{"formula": "Zn2Rh4HfMg", "sg": "P4/mmm", "case": "P4/mmm ordered phase, 67% dissimilar pairs", "xc": "MACE-MPA-0 (machine-learned potential)", "average volume per atom [Å³ per atom]": 14.9}
{"formula": "wolframite-type TaGaO4", "sg": "P2/c", "xc": "LAK", "average volume per atom [Å³ per atom]": 10.9}
{"formula": "Ni4PtFe2Mn", "sg": "P4/mmm", "xc": "LDA", "net magnetic moment μ [μB/atom]": 1.18}
{"formula": "NiCoV2Si2", "sg": "P-4m2", "case": "biaxially strained by +1% in the (001) plane, cell otherwise fixed", "xc": "MACE-MPA-0 (machine-learned potential)", "strain energy [meV/atom]": 3.348, "⟨σ∥⟩ (tension positive) [GPa]": 3.846}